Calculated properties

Within HSE12, the (101̄0) hexagonal Zn₃SeTe₂ surface (P6₃mc) (7.2-Å-thick slab) is found to have a calculated band-gap energy of 2.7 eV.

monoclinic Sc₆As₄TeS (C2/m) was studied in HSE06, where its calculated band-gap energy equals 0.0 eV.

the (100) tetragonal FrNa₂SbS₄ surface (I4̄2m) (3.7-Å-thick slab) was studied in TASK, where its calculated band-gap energy equals 3.4 eV.

trigonal CoCuIn₃ (P3m1) was studied in vdW-DF3-opt1, where its calculated band-gap energy equals 0.0 eV.

Within HSE06, the (001) monoclinic ZnMoO₄ surface (P2/c) (7.3-Å-thick slab) is found to have a calculated band-gap energy of 3.8 eV. In the lab, bulk ZnMoO4 (wolframite, P2/c) shows a band gap of 3.22 eV.

the (110) tetragonal Ca₄Ga₂N surface (I4₁/amd) (8.4-Å-thick slab) was studied in HSE06, where its calculated band-gap energy equals 0.0 eV.

Within HSE06, the (001) surface of CoPt (P4/nmm) (21.7 Å film) is found to have a calculated band-gap energy of 0.0 eV. Experimentally, bulk CoPt (phase not stated) has a band gap of 0 eV (metallic, no gap).

Within HSE12s, the (110) cubic Fr₃IrF₆ surface (Fm3̄m) (10.2-Å-thick slab) is found to have a calculated band-gap energy of 3.2 eV.

Within HSE06, monoclinic Y₂OsNiSi₄ (Pm) is found to have a calculated band-gap energy of 0.0 eV.

the (100) monoclinic Pb₂HgS₃ surface (C2/m) (12.0-Å-thick slab) was studied in HISS+SOC, where its calculated band-gap energy equals 1.9 eV.

the (100) tetragonal WPtCu surface (P4/nmm) (6.9-Å-thick slab) was studied in HSE06, where its calculated band-gap energy equals 0.0 eV.

monoclinic Zr₂IrZn (P2₁/m) was studied in r2SCAN, where its calculated band-gap energy equals 0.0 eV.

trigonal Cu₂TiF₆ (P3̄1m) was studied in PBE0, where its calculated band-gap energy equals 3.4 eV.

Within HSE06, CdAuSn (F-43m) is found to have a calculated band-gap energy of 0.0 eV.

the (001) tetragonal Ni₈Sb surface (I4/mmm) (3.6-Å-thick slab) was studied in PBEsol, where its calculated band-gap energy equals 0.0 eV.

IrZn8 (I4/mmm) was studied in r2SCAN, where its calculated band-gap energy equals 0.0 eV.

the (010) monoclinic Sc₄FeTe surface (C2/c) (12.1-Å-thick slab) was studied in HSE06, where its calculated band-gap energy equals 0.0 eV.

The (100) surface of In4GaAs5 (I-4m2) (6.4 Å film) was studied in HSE06, where its calculated band-gap energy equals 0.9 eV. Experimentally, Ga0.2In0.8As (alloy, F-43m) has a band gap of 0.51 eV (film, 300 K, direct, epitaxial single crystal on (100) GaAs, n = 1e17 to 1e18 cm-3, electroreflectance).

trigonal LaVN₂ (P3₁21) was studied in HSE06, where its calculated band-gap energy equals 0.0 eV.

Within HSE06, a film, in (112̄0) orientation, of La₂PdCuO₆ (about 8 Å thick, with selenium in place of the outermost oxygen) (remark: doubtful: a missing or small moment may come from starting with too little spin, or none) is found to have a calculated band-gap energy of 0.0 eV.

Within PBEsol, the (10-10) surface of Pd6Ge2As (P-62m) (5.9 Å film) is found to have a calculated band-gap energy of 0.0 eV.

Within HSE06, Cs3TaS2Se2 (Fmm2) is found to have a calculated band-gap energy of 3.4 eV.

Within HSE06, the (100) orthorhombic BaCaCdPAs surface (Cmc2₁) (8.7-Å-thick slab) is found to have a calculated band-gap energy of 1.3 eV.

the (110) tetragonal MgInSnBi surface (P4mm) (7.3-Å-thick slab) was studied in PBEsol, where its calculated band-gap energy equals 0.0 eV.